- CN2Ta3 (P-6m2, no. 187), sulfur-on-nitrogen substitution (site 1 of 2), 1 in 16: PBEsol D(E) averaged from about 0.4 eV below to about 0.4 eV above EF 0.343 states/eV per atom
- Ru6Al5P (C2/m), Ga substituting for Al (site 2 of 3), 1 in 10: HSE06 D(E) averaged from about 0.4 eV below to about 0.4 eV above EF 0.429 states/eV per atom
- Co3Ga2Ge (Cmmm), Al substituting for Ge, 1 in 4: HSE06 D(E) averaged from about 0.4 eV below to about 0.4 eV above EF 0.297 states/eV per atom, spin polarization near EF -15.44 %, total spin moment per cell 9.59 Bohr magnetons, maximum local spin moment 1.032 Bohr magnetons
- S4V3 (P63/m, no. 176), oxygen-on-sulfur substitution (6-fold site), 1 in 16: rev-vdW-DF2 D(E) averaged from about 0.4 eV below to about 0.4 eV above EF 0.598 states/eV per atom